Task: estimate the r²SCAN+rVV10 result for HfO2, polar orthorhombic phase (Pca21) (polar-phase (111) in-plane lattice, ε_∥ = +3%, this phase in its lowest-energy epitaxial orientation) (remark: not checked against measurements).
Answer: minimum pseudocubic lattice parameter 5.083 Å, intermediate pseudocubic lattice parameter 5.091 Å and length of the longest pseudocubic cell edge 5.307 Å

Q: What does PBEsol give for Er-doped tetragonal (P42/nmc) ZrO2 with Er on 18.8% of cation sites and compensating vacancies on 4.69% of O sites (relaxed lattice parameters and positions (zero stress), one Zr26Er6O61 SQS, no configurational averaging) (remark: not checked against measurements; nearer to cubic than to tetragonal)?
A: The minimum pseudocubic lattice parameter is 5.121 Å, the intermediate pseudocubic lattice parameter is 5.124 Å and the length of the longest pseudocubic cell edge is 5.127 Å.

Q: What does r2SCAN give for Sc+V co-substituted ZrO2 with the tetragonal P42/nmc structure (cation-site fractions: 6.25% Sc, 6.25% V) (relaxed lattice parameters and positions (zero stress), one Zr28Sc2V2O64 SQS, no configurational averaging) (remark: not checked against measurements; the tetragonal cell is distorted, and is tetragonal only on average)?
A: The minimum pseudocubic lattice parameter is 5.085 Å, the intermediate pseudocubic lattice parameter is 5.102 Å and the length of the longest pseudocubic cell edge is 5.221 Å.

Task: estimate the PBEsol result for Al+W co-substituted Hf0.5Zr0.5O2 with the tetragonal P42/nmc structure (cation-site fractions: 6.25% Al, 3.12% W) (relaxed lattice parameters and positions (zero stress), one Zr15Hf14Al2WO64 SQS, no configurational averaging) (remark: not checked against measurements; the tetragonal cell is distorted, and is tetragonal only on average).
Answer: minimum pseudocubic lattice parameter 5.045 Å, intermediate pseudocubic lattice parameter 5.047 Å and length of the longest pseudocubic cell edge 5.219 Å

Q: What does r2SCAN give for monoclinic (P21/c) ZrO2 with Si on 6.25% of the cation sites (clamped to the polar phase's (111) plane at -1% biaxial strain, in its own lowest orientation, one quasi-random Zr30Si2O64 cell) (remark: not checked against measurements; the monoclinic phase is strongly distorted)?
A: The minimum pseudocubic lattice parameter is 5.056 Å, the intermediate pseudocubic lattice parameter is 5.224 Å and the length of the longest pseudocubic cell edge is 5.421 Å.

Q: What does r2SCAN give for monoclinic (P21/c) Hf0.5Zr0.5O2 with V on 6.25% of the cation sites and N on 3.12% of the anion sites (stress-free, one quasi-random Hf15Zr15V2O62N2 cell) (remark: not checked against measurements)?
A: The minimum pseudocubic lattice parameter is 5.131 Å, the intermediate pseudocubic lattice parameter is 5.171 Å and the length of the longest pseudocubic cell edge is 5.315 Å.

Q: What does PBEsol give for polar orthorhombic (Pca21) ZrO2 with Al on 6.25% of the cation sites and compensating vacancies on 1.56% of the O sites (clamped to the polar phase's (001) plane at +1% biaxial strain, in its own lowest orientation, one quasi-random Zr30Al2O63 cell) (remark: not checked against measurements)?
A: The minimum pseudocubic lattice parameter is 5.007 Å, the intermediate pseudocubic lattice parameter is 5.084 Å and the length of the longest pseudocubic cell edge is 5.293 Å.

Task: estimate the r2SCAN result for antipolar orthorhombic Pbca ZrO2 with a calcium cation fraction of 3.12% and a compensating oxygen-vacancy concentration of 1.56% of O sites (-2% biaxial strain relative to the polar phase's (001) plane, lowest-energy orientation for this phase, one Zr31CaO63 SQS cell) (remark: not checked against measurements).
Answer: minimum pseudocubic lattice parameter 4.974 Å, intermediate pseudocubic lattice parameter 5.182 Å and length of the longest pseudocubic cell edge 5.286 Å

Task: estimate the LDA result for monoclinic (P21/c) Hf0.5Zr0.5O2 with Sc on 18.8% of the cation sites and compensating vacancies on 4.69% of the O sites (stress-free, one quasi-random Hf13Zr13Sc6O61 cell) (remark: not checked against measurements).
Answer: minimum pseudocubic lattice parameter 5.086 Å, intermediate pseudocubic lattice parameter 5.104 Å and length of the longest pseudocubic cell edge 5.230 Å

Task: estimate the HSE06 result for the monoclinic P21/c phase of HfO2 with 6.25 cat.% La, a compensating O-vacancy site fraction of 1.56% and an uncompensated one of 1.56% (relaxed lattice parameters and positions (zero stress), one Hf30La2O62 SQS, no configurational averaging) (remark: not checked against measurements).
Answer: minimum pseudocubic lattice parameter 5.142 Å, intermediate pseudocubic lattice parameter 5.208 Å and length of the longest pseudocubic cell edge 5.315 Å

Q: What does r2SCAN give for tetragonal (P42/nmc) HfO2 with Sc on 12.5% of the cation sites and F on 6.25% of the anion sites (stress-free, one quasi-random Hf28Sc4O60F4 cell) (remark: not checked against measurements; the tetragonal cell is distorted, and is tetragonal only on average)?
A: The minimum pseudocubic lattice parameter is 5.062 Å, the intermediate pseudocubic lattice parameter is 5.092 Å and the length of the longest pseudocubic cell edge is 5.199 Å.

Task: estimate the r2SCAN result for the P21/c monoclinic phase of ZrO2 with Ge dopants occupying 6.25% of cation sites (+2% biaxial strain relative to the polar phase's (001) plane, lowest-energy orientation for this phase, one Zr30Ge2O64 SQS cell) (remark: not checked against measurements).
Answer: minimum pseudocubic lattice parameter 5.130 Å, intermediate pseudocubic lattice parameter 5.154 Å and length of the longest pseudocubic cell edge 5.425 Å

Q: What does PBEsol give for the antipolar Pbca phase of HfO2 with 6.25% Sn substitution on the cation sublattice (relaxed lattice parameters and positions (zero stress), one Hf30Sn2O64 SQS, no configurational averaging) (remark: not checked against measurements)?
A: The minimum pseudocubic lattice parameter is 4.992 Å, the intermediate pseudocubic lattice parameter is 5.047 Å and the length of the longest pseudocubic cell edge is 5.217 Å.

Task: estimate the PBEsol result for antipolar orthorhombic Pbca Hf0.5Zr0.5O2 with a scandium cation fraction of 6.25% and a compensating oxygen-vacancy concentration of 1.56% of O sites (relaxed lattice parameters and positions (zero stress), one Hf15Zr15Sc2O63 SQS, no configurational averaging) (remark: not checked against measurements).
Answer: minimum pseudocubic lattice parameter 5.008 Å, intermediate pseudocubic lattice parameter 5.069 Å and length of the longest pseudocubic cell edge 5.225 Å

Q: What does HSE06 give for monoclinic (P21/c) HfO2 with N on 6.25% of the anion sites and compensating vacancies on 3.12% of the O sites (stress-free, Hf32O58N4 cell) (remark: not checked against measurements)?
A: The minimum pseudocubic lattice parameter is 5.142 Å, the intermediate pseudocubic lattice parameter is 5.174 Å and the length of the longest pseudocubic cell edge is 5.305 Å.

Task: estimate the PBEsol result for monoclinic (P21/c) HfO2 with Zr on 75% of the cation sites, with the dopants filling adjacent cation planes in turn, normal to the polar phase's c axis (stress-free, Zr24Hf8O64 cell).
Answer: minimum pseudocubic lattice parameter 5.120 Å, intermediate pseudocubic lattice parameter 5.202 Å and length of the longest pseudocubic cell edge 5.289 Å

Q: What does r2SCAN give for non-polar orthorhombic Hf0.5Zr0.5O2 (space group Pbcn) co-doped with 6.25 cat.% Al and 6.25 cat.% Ta (relaxed lattice parameters and positions (zero stress), one Hf14Zr14Al2Ta2O64 SQS, no configurational averaging) (remark: not checked against measurements)?
A: The minimum pseudocubic lattice parameter is 4.905 Å, the intermediate pseudocubic lattice parameter is 5.184 Å and the length of the longest pseudocubic cell edge is 5.685 Å.

Task: estimate the r²SCAN+rVV10 result for antipolar orthorhombic Pbca ZrO2 with a dysprosium cation fraction of 12.5% and a compensating oxygen-vacancy concentration of 3.12% of O sites (relaxed lattice parameters and positions (zero stress), one Zr28Dy4O62 SQS, no configurational averaging) (remark: not checked against measurements).
Answer: minimum pseudocubic lattice parameter 5.084 Å, intermediate pseudocubic lattice parameter 5.147 Å and length of the longest pseudocubic cell edge 5.276 Å

Q: What does r²SCAN+rVV10 give for antipolar orthorhombic Pbca ZrO2 with a gadolinium cation fraction of 6.25% and a compensating oxygen-vacancy concentration of 1.56% of O sites (+2% biaxial strain relative to the polar phase's (001) plane, lowest-energy orientation for this phase, one Zr30Gd2O63 SQS cell) (remark: not checked against measurements)?
A: The minimum pseudocubic lattice parameter is 4.976 Å, the intermediate pseudocubic lattice parameter is 5.190 Å and the length of the longest pseudocubic cell edge is 5.382 Å.

Q: What does r²SCAN+rVV10 give for ZrO2, polar orthorhombic phase (Pca21) (polar-phase (001) in-plane lattice, ε_∥ = -3%, this phase in its lowest-energy epitaxial orientation) (remark: not checked against measurements)?
A: The minimum pseudocubic lattice parameter is 4.909 Å, the intermediate pseudocubic lattice parameter is 5.113 Å and the length of the longest pseudocubic cell edge is 5.325 Å.

Task: estimate the r²SCAN+rVV10 result for tetragonal (P42/nmc) ZrO2 with Ce on 12.5% of the cation sites, with the dopants filling adjacent cation planes in turn, normal to the polar phase's b axis (stress-free, Zr28Ce4O64 cell).
Answer: minimum pseudocubic lattice parameter 5.128 Å, intermediate pseudocubic lattice parameter 5.131 Å and length of the longest pseudocubic cell edge 5.232 Å

Q: What does HSE06 give for monoclinic ZrO2 of space group P21/c doped with La at a 3.12% cation-site fraction and Cl at a 1.56% anion-site fraction (relaxed lattice parameters and positions (zero stress), one Zr31LaO63Cl SQS, no configurational averaging) (remark: not checked against measurements)?
A: The minimum pseudocubic lattice parameter is 5.178 Å, the intermediate pseudocubic lattice parameter is 5.251 Å and the length of the longest pseudocubic cell edge is 5.316 Å.

Q: What does PBEsol give for Ce-doped t-HfO2 (P42/nmc, 6.25% Ce on cation sites) (0% biaxial strain relative to the polar phase's (001) plane, lowest-energy orientation for this phase, one Hf30Ce2O64 SQS cell) (remark: not checked against measurements)?
A: The minimum pseudocubic lattice parameter is 5.045 Å, the intermediate pseudocubic lattice parameter is 5.066 Å and the length of the longest pseudocubic cell edge is 5.247 Å.

Task: estimate the LDA result for tetragonal (P42/nmc) Hf0.5Zr0.5O2 with Si on 6.25% of the cation sites (clamped to the polar phase's (111) plane at -2% biaxial strain, in its own lowest orientation, one quasi-random Hf15Zr15Si2O64 cell) (remark: not checked against measurements; the tetragonal cell is distorted, and is tetragonal only on average).
Answer: minimum pseudocubic lattice parameter 5.004 Å, intermediate pseudocubic lattice parameter 5.035 Å and length of the longest pseudocubic cell edge 5.143 Å

Q: What does r²SCAN+rVV10 give for Ca+W co-substituted Hf0.5Zr0.5O2 with the tetragonal P42/nmc structure (cation-site fractions: 6.25% Ca, 6.25% W) (relaxed lattice parameters and positions (zero stress), one Hf14Zr14Ca2W2O64 SQS, no configurational averaging) (remark: not checked against measurements; the tetragonal cell is distorted, and is tetragonal only on average)?
A: The minimum pseudocubic lattice parameter is 5.080 Å, the intermediate pseudocubic lattice parameter is 5.088 Å and the length of the longest pseudocubic cell edge is 5.231 Å.

Q: What does r2SCAN give for Hf0.5Zr0.5O2, polar orthorhombic phase (Pca21) (+3% biaxial strain relative to the polar phase's (111) plane, lowest-energy orientation for this phase, one Hf16Zr16O64 SQS cell) (remark: not checked against measurements)?
A: The minimum pseudocubic lattice parameter is 5.117 Å, the intermediate pseudocubic lattice parameter is 5.125 Å and the length of the longest pseudocubic cell edge is 5.343 Å.

Q: What does r2SCAN give for Ga-doped tetragonal (P42/nmc) Hf0.5Zr0.5O2 with Ga on 12.5% of cation sites and compensating vacancies on 3.12% of O sites (relaxed lattice parameters and positions (zero stress), one Hf14Zr14Ga4O62 SQS, no configurational averaging) (remark: not checked against measurements; the tetragonal cell is distorted, and is tetragonal only on average)?
A: The minimum pseudocubic lattice parameter is 5.056 Å, the intermediate pseudocubic lattice parameter is 5.083 Å and the length of the longest pseudocubic cell edge is 5.162 Å.

Task: estimate the r2SCAN result for monoclinic (P21/c) Hf0.5Zr0.5O2 with Y on 6.25% of the cation sites, Ga on 6.25% of the cation sites and compensating vacancies on 3.12% of the O sites (stress-free, one quasi-random Hf14Zr14Y2Ga2O62 cell) (remark: not checked against measurements).
Answer: minimum pseudocubic lattice parameter 5.153 Å, intermediate pseudocubic lattice parameter 5.186 Å and length of the longest pseudocubic cell edge 5.320 Å

Task: estimate the r2SCAN result for monoclinic HfO2 (P21/c) alloyed with Lu and Nb at 3.12% and 3.12% of the metal sites, respectively (relaxed lattice parameters and positions (zero stress), one Hf30LuNbO64 SQS, no configurational averaging) (remark: not checked against measurements).
Answer: minimum pseudocubic lattice parameter 5.115 Å, intermediate pseudocubic lattice parameter 5.184 Å and length of the longest pseudocubic cell edge 5.296 Å

Task: estimate the PBEsol result for Sc-doped tetragonal (P42/nmc) HfO2 with Sc on 6.25% of cation sites and compensating vacancies on 1.56% of O sites (+3% biaxial strain relative to the polar phase's (111) plane, lowest-energy orientation for this phase, one Hf30Sc2O63 SQS cell) (remark: not checked against measurements; the tetragonal cell is distorted, and is tetragonal only on average).
Answer: minimum pseudocubic lattice parameter 5.092 Å, intermediate pseudocubic lattice parameter 5.100 Å and length of the longest pseudocubic cell edge 5.215 Å

Task: estimate the HSE06 result for monoclinic ZrO2 (space group P21/c) with silicon at a cation fraction of 12.5% filling one adjacent cation plane after another, the planes being normal to the polar phase's a axis (unstrained Zr28Si4O64 supercell) (remark: not checked against measurements).
Answer: minimum pseudocubic lattice parameter 5.099 Å, intermediate pseudocubic lattice parameter 5.150 Å and length of the longest pseudocubic cell edge 5.311 Å

Q: What does PBEsol give for Cr-doped tetragonal (P42/nmc) HfO2 with Cr on 6.25% of cation sites and compensating vacancies on 1.56% of O sites (relaxed lattice parameters and positions (zero stress), one Hf30Cr2O63 SQS, no configurational averaging) (remark: not checked against measurements; the tetragonal cell is distorted, and is tetragonal only on average)?
A: The minimum pseudocubic lattice parameter is 5.051 Å, the intermediate pseudocubic lattice parameter is 5.066 Å and the length of the longest pseudocubic cell edge is 5.195 Å.